Computed values

N3 Sb2 Th1 U2 in P4/nmm; DFT-r2SCAN; atomic volume: 20.7 Å^3/atom
F2 O7 Te2 V2 in P1̄; r2SCAN+rVV10; ΔEf: -2.07 eV per atom
Co2 Si7 Th3 in Cmmm; DFT-r2SCAN; mass density: 7.83 g cm⁻³; decomposition energy (negative if stable): 55 meV per atom; crystal binding energy relative to isolated atoms: 5.62 eV per atom; density of states at the Fermi level: 0.29 per eV per atom
F4 H3 K1 in R3̄c; DFT-r2SCAN; net magnetization: 0.00 μB per atom
B2 Nd1 Re2 in Fddd; DFT-PBE; atomic volume: 15.6 Å^3/atom
UMo2Ir17 in R-3m; DFT-r2SCAN; ΔEf: -0.21 eV per atom
B1 F8 Nb1 in Pmmn; DFT-r2SCAN; atomic volume: 13.6 Å^3/atom
Li2 Mo1 O5 Y2 in C2/c, element: Mo; PBEsol+U+V (U and V by linear response); band gap calculated with PBEsol+U+V: 1.65 eV
N4 Ta2 Ti1 W1 in P6̄m2; DFT-r2SCAN; atomic volume: 10.4 Å^3/atom
C2 Hg1 N2 Pd1 in Imm2; r2SCAN+rVV10; theoretical minimum direct band gap: 0.74 eV
Co3(BO3)2 in I-43m; r2SCAN+U; net magnetization: 0.00 μB per atom
Na2GeSe3 in C2/m; DFT-r2SCAN; atomic volume: 28.6 Å^3/atom